Computed values

optB88-vdW//rev-vdW-DF2 gives CO_ads → C_ads + O_ads on Mo(110) (O precoverage 10.7 nm⁻²) (1.12 nm² cell) (remark: not checked against measurements; the layer has a lower arrangement that the search missed) a reaction energy with each species adsorbed separately of -1.28 eV.
rev-vdW-DF2//r²SCAN+rVV10 gives the reaction O-Co(C5H5)* + H2O → O-Co(OH)* + CpH (co-reactant's ligand exchange; following O-H* + CoCp2 → O-Co(C5H5)* + CpH; the grafted Co is bonded to one O and one OH of the surface) on OH-terminated α-cristobalite SiO2(101), 4.9 single SiOH/nm² (1.63 nm² cell) (remark: not checked against measurements; the reference surface isn't in its lowest form; the reference surface relaxed to a lower form) a reaction energy from separated reactants to separated products of 0.82 eV, a reaction energy at the most stable site found, from separated reactants to separated products of 0.61 eV, a reaction energy ΔE, separated reactants → adsorbed products (before desorption) of -0.06 eV and an energy needed to release the adsorbed product into the gas phase of 0.88 eV.
optB88-vdW//rev-vdW-DF2 predicts that the reaction SiHF3* → SiF3* + H* on Ru(0001) (remark: not checked against measurements) has a reaction energy with each species adsorbed separately of -1.30 eV.
RPBE//rev-vdW-DF2 predicts that Al(C2H5)3(a) → Al(C2H5)2(a) + C2H5(a), NiAl(110), Al/Ni termination (remark: this method puts whole depositions too far uphill) has a reaction energy with each species adsorbed separately of -0.32 eV.
RPBE//rev-vdW-DF2 predicts that the reaction CNC(CH2)NC* → CH2CNC* + CN* on Rh(111) (remark: not checked against measurements) has a reaction energy with each species adsorbed separately of 0.96 eV.
optB88-vdW//rev-vdW-DF2 predicts that the reaction SiH* → H* + Si* on Si/Ti-terminated C54-TiSi2(131) (axes a < b < c) (remark: not checked against measurements) has a reaction energy with each species adsorbed separately of -0.04 eV.
r²SCAN+rVV10 predicts that the reaction Hhfac → hfac* + H* (by O-H scission, with the H going to the surface's N; Hhfac = hexafluoroacetylacetone (enol)) on clean TiN(100) surface (1.16 nm² cell) (remark: not checked against measurements) has a reaction energy from the separated reactants to the adsorbed products of -2.98 eV.
r²SCAN+rVV10 predicts that the reaction BCl3 → BCl2* + Cl* on amorphous HfO2 surface bearing 6.7 OH groups per nm² (1.19 nm² cell) (remark: not checked against measurements; one patch of a glass that a learned potential made; other bonds change too) has a reaction energy from the separated reactants to the adsorbed products of -2.19 eV.
rev-vdW-DF2 predicts that cyclo[CCCH2CH2CCHCH2CH2]* + * → cyclo[CCCH2CH2CHCCH2CH]* + H* over Ir(211) (remark: not checked against measurements) has a reaction energy with each species adsorbed separately of -0.27 eV.
rev-vdW-DF2//r²SCAN+rVV10 gives the reaction Mo(PhEt)2 → C16H19Mo* + H* (by C-H scission; Mo(PhEt)2 = bis(ethylbenzene)molybdenum) at a full inhibitor layer of ethanol (bound by EtOH → C2H5O* + ½ H2; 6.7 per nm²) on clean tungsten (110) surface (1.48 nm² cell) (remark: not checked against measurements) a reaction energy from the separated reactants to the adsorbed products of 1.10 eV.
optB88-vdW//rev-vdW-DF2 predicts that the elementary step hfac* + H2O* → H(hfac)* + OH* over Cu(111) (Hhfac: hexafluoroacetylacetone (enol), hfac: hexafluoroacetylacetonate) (remark: not checked against measurements) has a reaction energy with each species adsorbed separately of 0.12 eV.
r²SCAN+rVV10//rev-vdW-DF2 gives the decomposition of adsorbed TaNF4 to adsorbed TaNF3 and adsorbed F on the nitrogen-terminated (10-11) face of ε-TaN (remark: this method puts whole depositions too far uphill) a reaction energy with each species adsorbed separately of -1.07 eV.